DFT results

Ba3Ca (P-6m2) / HISS / V/N 62.6 Å3/atom
monoclinic SrLuO$_{4}$ (Cm) / r²SCAN (remark: doubtful: a missing or small moment may come from starting with too little spin, or none) / average DOS within approximately ±0.2 eV of the Fermi level 1.113 states/eV per atom
tetragonal BaZnGa$_{2}$Mg (I$\bar{4}$m2) / LDA / formation energy per atom -0.34 eV/atom
tetragonal AlRh (I4$_{1}$/amd) / SG4 / ρλ perpendicular to the c-axis 7.656 10⁻¹⁶ Ω m² / ρ$_{0λ}$ along c 7.963 10⁻¹⁶ Ω m²
TiNb3C2P2 (P3m1) / r²SCAN / frequency of the lowest Γ-point optical mode (negative values denote imaginary frequencies) 130.7 1/cm
orthorhombic ordered Si$_{0.5}$Ge$_{0.25}$Sn$_{0.25}$ (Fmm2) / r²SCAN / longest center-to-vertex distance in the Sn coordination polyhedron 2.626 Å
hexagonal SnSeTe (P6$_{3}$mc), using the TiSeTe cell parameters / MS-B86bl / computed energy band gap 0.00 eV
V2TiReS8 (Pmm2) / optB86b-vdW / net magnetization 0.10 μB/atom
rhombohedral LuGaAl$_{2}$S$_{6}$ (R3m) / GGA-PBEsol / frequency of the lowest Γ-point optical mode (negative values denote imaginary frequencies) 20.87 1/cm
rhombohedral SrZrN$_{2}$ (R$\bar{3}$m) / r²SCAN / formation energy per atom -1.57 eV/atom
hexagonal ScCuSn (P6$_{3}$mc) / WC (remark: doubtful: it includes the strain energy of another functional's geometry) / formation energy per atom -0.61 eV/atom
orthorhombic ordered HfSe$_{0.5}$S$_{0.5}$ (Imma) / HSE / V/N 18.6 Å3/atom